1. amorphous InGaZnO4 of low density (5.24 g/cm³), O atom (bonded to 1 In, 1 Ga and 1 Zn; 3.17 Å from the defect) at an O vacancy holding one H (charge +1; as H on metal; the missing O was bonded to 1 In, 1 Ga and 1 Zn; nearest metals Zn at 1.8 Å, In at 2.0 Å, Ga at 2.8 Å, Zn at 3.0 Å and Zn at 3.3 Å): r2SCAN (remark: such values missed their lab check; a learned potential made the glass; the structure isn't a minimum in HSE06) C_Q (e²qQ/h) of ¹⁷O 5.14 MHz, η (EFG) 0.36